Computed values

Compound	System	Theory	Remark	Boron-11 hyperfine tensor eigenvalue closest to zero [MHz]	Intermediate-magnitude principal value of the ¹¹B hyperfine tensor [MHz]	¹¹B hyperfine tensor eigenvalue of largest magnitude [MHz]	Core contribution to A_iso(¹¹B) [MHz]
hexagonal BN	pair made of a C-on-B substitution and a vacant N site, at the measured lattice, charge +1, spin 1/2, about C2v symmetry, nucleus: B with 3 N at 1.44 to 1.45 Å, 5.16 Å from the atom with the most spin, mean of 2 alike	HSE06	in a test radical the isotropic part was over 25% off the all-electron value	6.50	6.60	9.51	-0.62